Relaxed structures from a DFT study of these cases:
- a single Ru adatom on θ-TaN(0001), with a full layer of NH in the places of the next N
- a 2-atom Ru cluster on θ-TaN(0001), with a full layer of NH in the places of the next N
- a 3-atom Ru cluster on θ-TaN(0001), with a full layer of NH in the places of the next N
- a 4-atom Ru cluster on θ-TaN(0001), with a full layer of NH in the places of the next N
- a 5-atom Ru cluster on θ-TaN(0001), with a full layer of NH in the places of the next N
- a 6-atom Ru cluster on θ-TaN(0001), with a full layer of NH in the places of the next N

They can include metastable forms and reference structures, such as a clean host or a free molecule. Learned potentials proposed many of the starting structures, and made any amorphous part.

A slab (H12N48Ru2Ta48), relaxed in PBEsol with the first 36 atoms held:
110
Lattice="10.1499 0 0 -5.0749 8.79 0 0 0 29.4" pbc="T T F"
Ta 0 0 2
Ta 5.075 0 2
Ta 2.537 1.465 2
Ta 7.612 1.465 2
Ta 0 2.93 2
Ta 5.075 2.93 2
Ta -2.538 4.395 2
Ta 2.537 4.395 2
Ta 0 5.86 2
Ta 5.075 5.86 2
Ta -2.538 7.325 2
Ta 2.537 7.325 2
N 3.383 0 3.44
N 8.458 0 3.44
N 0.846 1.465 3.44
N 5.921 1.465 3.44
N -1.692 2.93 3.44
N 3.383 2.93 3.44
N 0.846 4.395 3.44
N 5.921 4.395 3.44
N -1.692 5.86 3.44
N 3.383 5.86 3.44
N -4.229 7.325 3.44
N 0.846 7.325 3.44
Ta 0 0 4.88
Ta 5.075 0 4.88
Ta 2.537 1.465 4.88
Ta 7.612 1.465 4.88
Ta 0 2.93 4.88
Ta 5.075 2.93 4.88
Ta -2.538 4.395 4.88
Ta 2.537 4.395 4.88
Ta 0 5.86 4.88
Ta 5.075 5.86 4.88
Ta -2.538 7.325 4.88
Ta 2.537 7.325 4.88
N 3.384 0.001 6.313
N 8.457 0.002 6.312
N 0.847 1.466 6.311
N 5.92 1.464 6.313
N 3.385 2.93 6.312
N 8.457 2.927 6.311
N 0.847 4.396 6.307
N 5.919 4.393 6.311
N -1.692 5.859 6.309
N 3.383 5.861 6.311
N -4.229 7.326 6.307
N 0.846 7.326 6.313
Ta 0.001 0.002 7.756
Ta 5.076 0.002 7.762
Ta 2.539 1.468 7.759
Ta 7.607 1.464 7.765
Ta 0 2.932 7.756
Ta 5.076 2.925 7.765
Ta 2.538 4.397 7.756
Ta 7.61 4.392 7.756
Ta 0.001 5.862 7.751
Ta 5.076 5.861 7.756
Ta -2.537 7.327 7.751
Ta 2.538 7.328 7.759
N 3.38 0.001 9.159
N 8.457 0.003 9.168
N 0.858 1.47 9.165
N 5.917 1.458 9.179
N 3.386 2.93 9.168
N 8.453 2.921 9.164
N 0.836 4.405 9.156
N 5.915 4.386 9.164
N -1.698 5.85 9.159
N 3.382 5.873 9.165
N -4.215 7.322 9.156
N 0.848 7.323 9.159
Ta 0.022 0.004 10.602
Ta 2.521 1.467 10.635
Ta 7.636 1.473 10.64
Ta -0.002 2.936 10.611
Ta 5.07 2.955 10.64
Ta 2.53 4.416 10.602
Ta 7.599 4.372 10.616
Ta -0.024 5.853 10.602
Ta 5.081 5.862 10.611
Ta -2.531 7.301 10.602
Ta 2.547 7.312 10.635
Ta -0.033 8.733 10.625
N 0.841 4.414 11.848
N -4.21 7.33 11.848
N 0.841 1.472 11.852
N -1.676 2.926 11.856
N 3.299 2.996 11.925
N 5.909 4.407 11.856
N -1.696 5.853 11.855
N 3.392 5.86 11.853
N 3.483 8.75 11.926
N 3.368 0.069 11.963
N 0.913 7.346 11.963
Ru 6.633 0.298 12.767
Ru 4.557 1.499 12.766
H 0.681 6.737 12.763
H -2.118 8.357 12.765
H 0.853 1.479 12.873
H 8.447 2.893 12.876
H 3.023 3.326 12.858
H 0.81 4.361 12.868
H 5.893 4.367 12.876
H -1.735 5.786 12.873
H 3.392 5.872 12.873
H 5.909 7.277 12.868
H 3.911 8.678 12.857
N 5.919 1.461 14.082
H 5.886 1.406 15.109

A slab (H12N48Ru3Ta48), relaxed in PBEsol with the first 36 atoms held:
111
Lattice="10.1499 0 0 -5.0749 8.79 0 0 0 29.4" pbc="T T F"
Ta 0 0 2
Ta 5.075 0 2
Ta 2.537 1.465 2
Ta 7.612 1.465 2
Ta 0 2.93 2
Ta 5.075 2.93 2
Ta -2.538 4.395 2
Ta 2.537 4.395 2
Ta 0 5.86 2
Ta 5.075 5.86 2
Ta -2.538 7.325 2
Ta 2.537 7.325 2
N 3.383 0 3.44
N 8.458 0 3.44
N 0.846 1.465 3.44
N 5.921 1.465 3.44
N -1.692 2.93 3.44
N 3.383 2.93 3.44
N 0.846 4.395 3.44
N 5.921 4.395 3.44
N -1.692 5.86 3.44
N 3.383 5.86 3.44
N -4.229 7.325 3.44
N 0.846 7.325 3.44
Ta 0 0 4.88
Ta 5.075 0 4.88
Ta 2.537 1.465 4.88
Ta 7.612 1.465 4.88
Ta 0 2.93 4.88
Ta 5.075 2.93 4.88
Ta -2.538 4.395 4.88
Ta 2.537 4.395 4.88
Ta 0 5.86 4.88
Ta 5.075 5.86 4.88
Ta -2.538 7.325 4.88
Ta 2.537 7.325 4.88
N 8.462 0.002 6.308
N 0.842 1.465 6.313
N 5.914 1.465 6.314
N -1.688 2.928 6.308
N 3.385 2.933 6.313
N 0.849 4.389 6.314
N 5.917 4.393 6.308
N -1.692 5.864 6.308
N 3.383 5.856 6.308
N -4.226 7.331 6.314
N 0.842 7.327 6.308
N -1.69 8.787 6.313
Ta 2.537 1.465 7.735
Ta -2.538 4.395 7.741
Ta 2.537 7.325 7.741
Ta 10.147 0.004 7.769
Ta 7.602 1.465 7.752
Ta -0.003 2.926 7.768
Ta 5.073 2.934 7.768
Ta 2.542 4.395 7.768
Ta 0.005 5.851 7.752
Ta 5.08 5.869 7.752
Ta -2.533 7.324 7.768
Ta -0.002 8.785 7.768
N 8.449 0.014 9.149
N 8.449 2.916 9.149
N 5.913 4.41 9.149
N -1.675 5.859 9.149
N 3.4 5.861 9.149
N 0.838 7.31 9.149
N 0.808 1.465 9.156
N 5.893 1.465 9.184
N 3.402 2.963 9.156
N 0.859 4.371 9.183
N -4.216 7.349 9.183
N -1.673 8.757 9.156
Ta 2.537 1.466 10.467
Ta 7.567 1.465 10.588
Ta -2.538 4.395 10.558
Ta 0.022 5.821 10.589
Ta 5.097 5.899 10.589
Ta 2.537 7.325 10.558
Ta 10.096 0.033 10.704
Ta -0.054 2.897 10.703
Ta 5.073 2.993 10.703
Ta 2.593 4.425 10.703
Ta -2.482 7.295 10.703
Ta -0.002 8.727 10.703
N 8.372 2.959 11.823
N 5.989 4.455 11.823
N -1.675 5.771 11.823
N 3.4 5.949 11.823
N 0.914 7.265 11.823
N 3.297 8.761 11.823
N 5.973 1.466 11.98
N 0.819 4.442 11.977
N 5.893 7.279 11.978
N 0.21 1.465 12.445
N 3.702 3.481 12.445
N -1.373 8.239 12.445
Ru 1.84 0.257 12.578
Ru 3.932 1.465 12.578
Ru 1.84 2.673 12.578
H 8.345 3.019 12.842
H 6.054 4.449 12.842
H -1.712 5.719 12.842
H 3.363 6.002 12.842
H 0.98 7.271 12.842
H 3.27 8.702 12.842
H 6.442 1.467 12.892
H 0.588 4.843 12.892
H 5.66 6.876 12.892
H -0.55 1.465 13.131
H 4.082 4.139 13.131
H -0.993 7.582 13.132

A slab (H12N48Ru3Ta48), relaxed in PBEsol with the first 36 atoms held:
111
Lattice="10.1499 0 0 -5.0749 8.79 0 0 0 29.4" pbc="T T F"
Ta 0 0 2
Ta 5.075 0 2
Ta 2.537 1.465 2
Ta 7.612 1.465 2
Ta 0 2.93 2
Ta 5.075 2.93 2
Ta -2.538 4.395 2
Ta 2.537 4.395 2
Ta 0 5.86 2
Ta 5.075 5.86 2
Ta -2.538 7.325 2
Ta 2.537 7.325 2
N 3.383 0 3.44
N 8.458 0 3.44
N 0.846 1.465 3.44
N 5.921 1.465 3.44
N -1.692 2.93 3.44
N 3.383 2.93 3.44
N 0.846 4.395 3.44
N 5.921 4.395 3.44
N -1.692 5.86 3.44
N 3.383 5.86 3.44
N -4.229 7.325 3.44
N 0.846 7.325 3.44
Ta 0 0 4.88
Ta 5.075 0 4.88
Ta 2.537 1.465 4.88
Ta 7.612 1.465 4.88
Ta 0 2.93 4.88
Ta 5.075 2.93 4.88
Ta -2.538 4.395 4.88
Ta 2.537 4.395 4.88
Ta 0 5.86 4.88
Ta 5.075 5.86 4.88
Ta -2.538 7.325 4.88
Ta 2.537 7.325 4.88
N 3.382 0.002 6.315
N 8.459 0.001 6.308
N 0.848 1.465 6.315
N 5.919 1.466 6.311
N -1.69 2.931 6.31
N 3.381 2.928 6.314
N 0.848 4.394 6.313
N 5.92 4.393 6.31
N -1.692 5.861 6.308
N 3.381 5.859 6.311
N -4.229 7.326 6.309
N 0.844 7.326 6.31
Ta 0.001 0.002 7.754
Ta 5.073 0.003 7.76
Ta 2.539 1.467 7.772
Ta 7.611 1.468 7.753
Ta 0.003 2.929 7.76
Ta 5.069 2.928 7.758
Ta 2.536 4.39 7.762
Ta 7.611 4.394 7.753
Ta -0.001 5.859 7.753
Ta 5.073 5.857 7.752
Ta -2.537 7.324 7.755
Ta 2.537 7.325 7.752
N 5.906 4.389 9.133
N 0.845 1.462 9.166
N 5.915 1.47 9.161
N -1.682 2.935 9.162
N 3.382 2.931 9.189
N 0.851 4.392 9.164
N -1.697 5.859 9.16
N 3.382 5.86 9.152
N 0.843 7.337 9.164
N 5.914 7.311 9.166
N -1.687 8.788 9.165
N 3.385 8.788 9.156
Ta 7.633 1.471 10.589
Ta -0.002 2.922 10.644
Ta 5.087 2.963 10.627
Ta 2.521 4.429 10.631
Ta 7.61 4.385 10.633
Ta 5.057 5.847 10.634
Ta -0.003 5.866 10.6
Ta -2.549 7.313 10.603
Ta 2.525 7.338 10.601
Ta 0.003 8.777 10.638
Ta 5.074 8.781 10.607
Ta 2.514 1.41 10.666
N 8.466 0.001 11.844
N -1.684 2.922 11.85
N 5.998 4.435 11.819
N -1.687 5.874 11.844
N -4.219 7.341 11.846
N 0.85 7.314 11.847
N 6.017 1.409 11.906
N 0.819 1.472 11.95
N 0.766 4.448 11.924
N 3.391 5.867 11.93
N -1.684 8.73 11.941
H 6.488 1.36 12.822
Ru 4.187 1.727 12.778
Ru 2.087 3.02 12.769
H 3.169 6.34 12.819
H -1.884 8.269 12.834
H 8.457 0.012 12.866
H 0.539 1.106 12.867
H 8.418 2.977 12.867
H 0.518 4.782 12.865
H -1.752 5.824 12.862
H 5.915 7.244 12.863
H 0.822 7.34 12.867
Ru 4.415 4.264 12.987
N 3.446 2.952 14.135
H 5.541 3.88 14.067
H 3.423 2.81 15.152

A slab (H12N48Ru4Ta48), relaxed in PBEsol with the first 36 atoms held:
112
Lattice="10.1499 0 0 -5.0749 8.79 0 0 0 29.4" pbc="T T F"
Ta 0 0 2
Ta 5.075 0 2
Ta 2.537 1.465 2
Ta 7.612 1.465 2
Ta 0 2.93 2
Ta 5.075 2.93 2
Ta -2.538 4.395 2
Ta 2.537 4.395 2
Ta 0 5.86 2
Ta 5.075 5.86 2
Ta -2.538 7.325 2
Ta 2.537 7.325 2
N 3.383 0 3.44
N 8.458 0 3.44
N 0.846 1.465 3.44
N 5.921 1.465 3.44
N -1.692 2.93 3.44
N 3.383 2.93 3.44
N 0.846 4.395 3.44
N 5.921 4.395 3.44
N -1.692 5.86 3.44
N 3.383 5.86 3.44
N -4.229 7.325 3.44
N 0.846 7.325 3.44
Ta 0 0 4.88
Ta 5.075 0 4.88
Ta 2.537 1.465 4.88
Ta 7.612 1.465 4.88
Ta 0 2.93 4.88
Ta 5.075 2.93 4.88
Ta -2.538 4.395 4.88
Ta 2.537 4.395 4.88
Ta 0 5.86 4.88
Ta 5.075 5.86 4.88
Ta -2.538 7.325 4.88
Ta 2.537 7.325 4.88
N 3.383 0.005 6.316
N 8.458 0.001 6.311
N 0.849 1.466 6.313
N 5.923 1.461 6.311
N 3.377 2.931 6.316
N 8.455 2.929 6.314
N 0.851 4.392 6.311
N 5.923 4.397 6.314
N -1.696 5.86 6.309
N 3.385 5.855 6.318
N 0.845 7.329 6.308
N 5.919 7.324 6.313
Ta -0.001 0.001 7.748
Ta 5.074 2.929 7.732
Ta -0.001 5.858 7.738
Ta 2.533 1.47 7.771
Ta 7.614 1.461 7.761
Ta -0.006 2.931 7.753
Ta -2.535 4.396 7.763
Ta 2.537 4.398 7.778
Ta 5.077 5.86 7.768
Ta -2.537 7.333 7.753
Ta 2.539 7.316 7.751
Ta -0.001 8.789 7.76
N 5.935 1.442 9.138
N 5.937 4.406 9.141
N 0.85 7.32 9.135
N 3.386 0.021 9.184
N 0.831 1.473 9.164
N 3.351 2.939 9.177
N 8.437 2.929 9.178
N 0.847 4.382 9.156
N 3.396 5.845 9.193
N -1.696 5.875 9.152
N -4.22 7.317 9.169
N 3.371 8.782 9.16
Ta 5.091 2.903 10.483
Ta -0.002 0.007 10.586
Ta -0.035 2.937 10.594
Ta 0.01 5.86 10.557
Ta 2.511 7.333 10.596
Ta -2.516 7.356 10.588
Ta 7.592 1.419 10.68
Ta 2.484 1.506 10.699
Ta -2.519 4.44 10.693
Ta 2.53 4.372 10.734
Ta 5.2 5.821 10.689
Ta 0.03 8.779 10.69
N 0.761 1.45 11.839
N 0.779 4.436 11.823
N -1.613 5.917 11.821
N 0.818 7.257 11.815
N -4.236 7.441 11.885
N 3.458 8.779 11.905
N -1.662 2.919 11.974
N -1.725 8.761 11.973
N 6.205 0.935 12.43
N 2.752 2.995 12.48
N 6.267 4.941 12.468
Ru 4.354 1.767 12.586
Ru 6.445 2.957 12.632
Ru 3.851 6.708 12.598
Ru 4.376 4.2 12.808
H 0.758 4.487 12.844
H -1.528 5.907 12.839
H 0.88 7.18 12.83
H 8.51 0.329 12.873
H 0.74 1.381 12.858
H -1.203 2.891 12.891
H -4.02 7.563 12.881
H -1.895 8.371 12.906
H 6.562 0.264 13.12
H 6.676 5.612 13.125
H 1.979 2.968 13.155
N 3.395 5.506 13.931
H 2.536 5.253 14.438

A slab (H12N48Ru4Ta48), relaxed in PBEsol with the first 36 atoms held:
112
Lattice="10.1499 0 0 -5.0749 8.79 0 0 0 29.4" pbc="T T F"
Ta 0 0 2
Ta 5.075 0 2
Ta 2.537 1.465 2
Ta 7.612 1.465 2
Ta 0 2.93 2
Ta 5.075 2.93 2
Ta -2.538 4.395 2
Ta 2.537 4.395 2
Ta 0 5.86 2
Ta 5.075 5.86 2
Ta -2.538 7.325 2
Ta 2.537 7.325 2
N 3.383 0 3.44
N 8.458 0 3.44
N 0.846 1.465 3.44
N 5.921 1.465 3.44
N -1.692 2.93 3.44
N 3.383 2.93 3.44
N 0.846 4.395 3.44
N 5.921 4.395 3.44
N -1.692 5.86 3.44
N 3.383 5.86 3.44
N -4.229 7.325 3.44
N 0.846 7.325 3.44
Ta 0 0 4.88
Ta 5.075 0 4.88
Ta 2.537 1.465 4.88
Ta 7.612 1.465 4.88
Ta 0 2.93 4.88
Ta 5.075 2.93 4.88
Ta -2.538 4.395 4.88
Ta 2.537 4.395 4.88
Ta 0 5.86 4.88
Ta 5.075 5.86 4.88
Ta -2.538 7.325 4.88
Ta 2.537 7.325 4.88
N 0.85 1.463 6.313
N 5.919 1.466 6.305
N -1.692 2.935 6.307
N 3.38 2.926 6.312
N 0.843 4.399 6.312
N 5.924 4.396 6.308
N -1.692 5.862 6.322
N 3.381 5.861 6.308
N -4.224 7.327 6.315
N 0.843 7.32 6.314
N -1.697 8.787 6.316
N 3.384 8.786 6.309
Ta 7.614 1.47 7.739
Ta 0.002 2.928 7.749
Ta 5.077 2.933 7.745
Ta 2.536 4.393 7.75
Ta 5.074 5.863 7.748
Ta -0.003 8.789 7.744
Ta 0 -0.001 7.757
Ta 2.537 1.458 7.772
Ta -2.535 4.4 7.763
Ta -0.002 5.86 7.775
Ta -2.54 7.324 7.78
Ta 2.531 7.323 7.757
N 5.936 1.49 9.117
N 3.372 8.788 9.143
N 0.848 1.456 9.169
N 3.384 2.922 9.165
N 8.453 2.931 9.157
N 0.852 4.393 9.163
N 5.929 4.389 9.162
N -1.694 5.862 9.21
N 3.38 5.859 9.15
N 0.848 7.318 9.165
N 5.912 7.335 9.171
N -1.705 8.785 9.181
Ta 5.086 0.044 10.54
Ta 7.654 1.439 10.588
Ta -0.004 2.921 10.577
Ta 5.048 2.967 10.601
Ta -2.524 4.412 10.637
Ta 2.54 4.374 10.597
Ta 5.077 5.857 10.575
Ta 5.034 8.782 10.649
Ta 2.514 1.447 10.7
Ta 0.039 5.827 10.694
Ta -2.579 7.342 10.716
Ta 2.542 7.31 10.655
N 0.85 4.317 11.839
N 3.445 5.819 11.827
N 5.899 1.427 11.857
N 0.782 1.505 11.856
N 8.445 2.924 11.927
N 3.36 2.961 11.936
N 5.933 4.382 11.936
N 5.857 7.276 11.858
N 3.4 8.755 11.882
N -1.679 5.856 12.012
N 1.169 6.801 12.399
N 2.786 0.015 12.461
Ru -0.654 7.613 12.629
H -1.051 2.777 12.706
H 5.527 4.924 12.71
H 3.493 5.908 12.844
H 0.743 1.52 12.877
H 3.245 3.361 12.878
H 0.844 4.271 12.86
H -1.906 5.46 12.934
H 5.771 7.294 12.875
Ru 1.566 8.758 12.882
Ru 4.344 1.217 12.982
Ru 6.634 2.674 13.049
H 1.583 6.116 13.041
H 2.003 0.012 13.125
H 7.295 1.396 13.98
H 5.241 2.528 14.05

A slab (H12N48Ru4Ta48), relaxed in PBEsol with the first 36 atoms held:
112
Lattice="10.1499 0 0 -5.0749 8.79 0 0 0 29.4" pbc="T T F"
Ta 0 0 2
Ta 5.075 0 2
Ta 2.537 1.465 2
Ta 7.612 1.465 2
Ta 0 2.93 2
Ta 5.075 2.93 2
Ta -2.538 4.395 2
Ta 2.537 4.395 2
Ta 0 5.86 2
Ta 5.075 5.86 2
Ta -2.538 7.325 2
Ta 2.537 7.325 2
N 3.383 0 3.44
N 8.458 0 3.44
N 0.846 1.465 3.44
N 5.921 1.465 3.44
N -1.692 2.93 3.44
N 3.383 2.93 3.44
N 0.846 4.395 3.44
N 5.921 4.395 3.44
N -1.692 5.86 3.44
N 3.383 5.86 3.44
N -4.229 7.325 3.44
N 0.846 7.325 3.44
Ta 0 0 4.88
Ta 5.075 0 4.88
Ta 2.537 1.465 4.88
Ta 7.612 1.465 4.88
Ta 0 2.93 4.88
Ta 5.075 2.93 4.88
Ta -2.538 4.395 4.88
Ta 2.537 4.395 4.88
Ta 0 5.86 4.88
Ta 5.075 5.86 4.88
Ta -2.538 7.325 4.88
Ta 2.537 7.325 4.88
N 8.456 0.002 6.308
N 0.846 1.464 6.305
N 5.917 1.465 6.32
N 3.387 2.931 6.315
N 8.454 2.929 6.306
N 0.851 4.398 6.309
N 5.919 4.392 6.314
N -1.694 5.864 6.312
N 3.383 5.855 6.311
N -4.225 7.323 6.312
N 0.843 7.329 6.313
N -1.688 8.788 6.316
Ta 2.538 1.464 7.745
Ta -0.004 2.931 7.737
Ta 2.538 7.323 7.747
Ta 5.072 8.788 7.745
Ta 5.075 0.002 7.776
Ta 7.607 1.465 7.757
Ta 5.076 2.93 7.778
Ta -2.538 4.399 7.752
Ta 2.541 4.391 7.766
Ta 0 5.862 7.751
Ta 5.078 5.857 7.754
Ta -2.533 7.327 7.77
N 0.815 1.465 9.117
N 8.463 2.919 9.14
N 8.465 0.007 9.154
N 5.916 1.467 9.207
N 3.389 2.936 9.177
N 0.852 4.396 9.153
N 5.922 4.395 9.17
N -1.688 5.864 9.166
N 3.387 5.851 9.161
N -4.221 7.328 9.168
N 0.843 7.327 9.163
N -1.684 8.782 9.175
Ta 2.49 1.453 10.544
Ta 7.616 1.473 10.629
Ta -0.033 2.969 10.582
Ta -2.515 4.376 10.621
Ta 0.014 5.861 10.594
Ta 5.093 5.868 10.605
Ta 2.541 7.326 10.571
Ta 5.059 8.747 10.604
Ta 5.082 2.982 10.698
Ta 2.57 4.416 10.683
Ta -2.508 7.311 10.697
Ta 0 8.742 10.701
N 0.884 1.481 11.838
N -1.673 5.797 11.85
N 3.39 5.943 11.841
N 0.912 7.287 11.841
N 8.458 0.008 11.927
N -1.699 2.943 11.852
N 0.839 4.439 11.924
N 5.976 4.436 11.852
N 5.911 1.47 12.006
N 5.909 7.293 11.956
N 3.665 3.475 12.436
N -1.415 8.266 12.451
Ru 3.896 1.474 12.632
H 0.48 4.75 12.835
H 3.182 8.254 12.773
H 6.404 1.506 12.908
Ru 1.833 2.766 12.942
H 6.073 4.402 12.868
H -1.717 5.691 12.865
H 3.327 5.964 12.862
H 5.6 6.942 12.872
H 0.951 7.269 12.862
Ru 1.826 0.2 12.964
Ru -0.613 1.602 12.97
H 4.067 4.159 13.088
H -1.03 7.578 13.109
H 0.259 0.421 13.983
H 0.221 2.722 13.963

A slab (H12N48Ru5Ta48), relaxed in PBEsol with the first 36 atoms held:
113
Lattice="10.1499 0 0 -5.0749 8.79 0 0 0 29.4" pbc="T T F"
Ta 0 0 2
Ta 5.075 0 2
Ta 2.537 1.465 2
Ta 7.612 1.465 2
Ta 0 2.93 2
Ta 5.075 2.93 2
Ta -2.538 4.395 2
Ta 2.537 4.395 2
Ta 0 5.86 2
Ta 5.075 5.86 2
Ta -2.538 7.325 2
Ta 2.537 7.325 2
N 3.383 0 3.44
N 8.458 0 3.44
N 0.846 1.465 3.44
N 5.921 1.465 3.44
N -1.692 2.93 3.44
N 3.383 2.93 3.44
N 0.846 4.395 3.44
N 5.921 4.395 3.44
N -1.692 5.86 3.44
N 3.383 5.86 3.44
N -4.229 7.325 3.44
N 0.846 7.325 3.44
Ta 0 0 4.88
Ta 5.075 0 4.88
Ta 2.537 1.465 4.88
Ta 7.612 1.465 4.88
Ta 0 2.93 4.88
Ta 5.075 2.93 4.88
Ta -2.538 4.395 4.88
Ta 2.537 4.395 4.88
Ta 0 5.86 4.88
Ta 5.075 5.86 4.88
Ta -2.538 7.325 4.88
Ta 2.537 7.325 4.88
N 8.457 0.005 6.31
N 0.846 1.463 6.309
N 5.918 1.466 6.323
N 3.388 2.931 6.317
N 8.456 2.928 6.31
N 0.849 4.395 6.312
N 5.92 4.391 6.314
N -1.694 5.864 6.314
N 3.381 5.855 6.309
N -4.223 7.326 6.313
N 0.84 7.329 6.311
N -1.689 8.788 6.319
Ta 2.541 1.464 7.745
Ta -0.003 2.926 7.745
Ta 0 5.858 7.748
Ta 5.075 5.861 7.742
Ta 2.533 7.326 7.739
Ta 5.073 8.789 7.749
Ta 5.072 0.002 7.775
Ta 7.607 1.467 7.762
Ta 5.079 2.933 7.778
Ta -2.537 4.395 7.751
Ta 2.542 4.392 7.763
Ta -2.538 7.327 7.774
N 0.822 1.457 9.129
N 3.377 5.859 9.147
N 8.463 0.009 9.162
N 5.911 1.474 9.218
N 3.404 2.948 9.18
N 8.459 2.924 9.169
N 0.854 4.385 9.161
N 5.924 4.406 9.167
N -1.691 5.857 9.167
N -4.226 7.331 9.165
N 0.84 7.321 9.154
N -1.686 8.781 9.18
Ta 2.517 1.484 10.544
Ta 7.587 1.467 10.627
Ta -0.009 2.957 10.596
Ta -2.517 4.399 10.596
Ta 0.019 5.846 10.593
Ta 5.061 5.884 10.579
Ta 2.532 7.333 10.558
Ta 5.063 8.737 10.63
Ta 5.091 3.023 10.714
Ta 2.561 4.408 10.688
Ta -2.497 7.297 10.716
Ta 0.003 8.743 10.695
N 0.939 1.505 11.831
N 3.362 5.948 11.837
N 0.911 7.286 11.83
N 8.437 0 11.91
N 0.83 4.425 11.932
N 6.018 4.563 11.936
N -1.645 5.779 11.852
N 5.935 1.484 12.002
N -1.628 2.864 11.961
N -1.393 8.249 12.426
N 3.675 3.473 12.453
Ru 3.917 1.467 12.615
H 3.133 8.152 12.691
H -1.848 3.423 12.794
Ru 5.723 6.74 12.838
Ru 1.861 0.129 12.944
H 6.42 1.464 12.911
H 6.003 4.256 12.916
H 0.497 4.74 12.853
H -1.786 5.796 12.869
H 3.298 5.977 12.863
H 0.951 7.263 12.851
Ru -0.53 1.284 13.046
Ru 1.857 2.754 12.987
H 4.052 4.164 13.121
H -0.995 7.569 13.082
N 5.218 8.342 13.897
H 0.323 2.436 14.074
H 5.336 8.243 14.917

A slab (H12N48Ru5Ta48, net moment 0.8 μB), relaxed in PBEsol with the first 36 atoms held:
113
Lattice="10.1499 0 0 -5.0749 8.79 0 0 0 29.4" pbc="T T F"
Ta 0 0 2
Ta 5.075 0 2
Ta 2.537 1.465 2
Ta 7.612 1.465 2
Ta 0 2.93 2
Ta 5.075 2.93 2
Ta -2.538 4.395 2
Ta 2.537 4.395 2
Ta 0 5.86 2
Ta 5.075 5.86 2
Ta -2.538 7.325 2
Ta 2.537 7.325 2
N 3.383 0 3.44
N 8.458 0 3.44
N 0.846 1.465 3.44
N 5.921 1.465 3.44
N -1.692 2.93 3.44
N 3.383 2.93 3.44
N 0.846 4.395 3.44
N 5.921 4.395 3.44
N -1.692 5.86 3.44
N 3.383 5.86 3.44
N -4.229 7.325 3.44
N 0.846 7.325 3.44
Ta 0 0 4.88
Ta 5.075 0 4.88
Ta 2.537 1.465 4.88
Ta 7.612 1.465 4.88
Ta 0 2.93 4.88
Ta 5.075 2.93 4.88
Ta -2.538 4.395 4.88
Ta 2.537 4.395 4.88
Ta 0 5.86 4.88
Ta 5.075 5.86 4.88
Ta -2.538 7.325 4.88
Ta 2.537 7.325 4.88
N 3.384 0 6.307
N 0.843 1.463 6.306
N 5.923 1.465 6.315
N 3.387 2.932 6.31
N 8.456 2.928 6.311
N 0.845 4.4 6.311
N 5.921 4.391 6.31
N -1.687 5.858 6.311
N 3.38 5.863 6.312
N 0.847 7.324 6.317
N 5.919 7.326 6.306
N 3.378 8.789 6.317
Ta 5.077 -0.001 7.749
Ta 2.536 1.469 7.744
Ta 0 2.932 7.75
Ta 5.073 5.859 7.749
Ta -2.539 7.32 7.746
Ta 10.142 -0.001 7.755
Ta 7.61 1.465 7.771
Ta 5.08 2.929 7.765
Ta -2.533 4.396 7.754
Ta 2.541 4.395 7.755
Ta 0.004 5.861 7.773
Ta 2.534 7.325 7.776
N -1.725 8.788 9.115
N 8.439 0.004 9.192
N 0.851 1.456 9.152
N 5.924 1.479 9.16
N 3.397 2.929 9.158
N 8.45 2.929 9.158
N 0.852 4.4 9.165
N 5.931 4.389 9.159
N -1.68 5.863 9.162
N 3.378 5.861 9.162
N -4.221 7.33 9.153
N 0.849 7.312 9.179
Ta 4.983 0.015 10.554
Ta 2.512 1.479 10.601
Ta 0.005 2.922 10.592
Ta -2.515 4.406 10.6
Ta 2.559 4.377 10.598
Ta 5.088 5.861 10.59
Ta -2.551 7.317 10.61
Ta 5.061 8.783 10.597
Ta 7.598 1.51 10.683
Ta 5.122 2.954 10.679
Ta 0.047 5.834 10.699
Ta 2.532 7.274 10.702
N 3.226 0.002 11.845
N 0.829 1.459 11.824
N -1.638 2.968 11.836
N 0.868 4.305 11.841
N 5.95 4.477 11.836
N 3.447 5.817 11.84
N 5.908 7.327 11.823
N 8.509 0.007 11.968
N 3.396 2.955 11.952
N -1.689 5.841 11.972
N 1.14 6.77 12.391
N 6.196 1.988 12.488
Ru 6.537 0.014 12.669
H 0.896 1.448 12.843
H -4.171 7.325 12.841
H 8.982 0.046 12.878
Ru 4.402 1.274 12.852
H 8.46 2.917 12.861
H 3.168 3.359 12.87
H 0.812 4.244 12.859
H 5.917 4.419 12.865
H -1.994 5.456 12.874
H 3.533 5.841 12.858
Ru -0.671 7.553 12.88
H 1.512 6.125 13.095
Ru 6.263 2.315 14.338
H -0.603 7.353 14.735
Ru 5.315 0.136 14.828
H 5.597 3.683 14.947
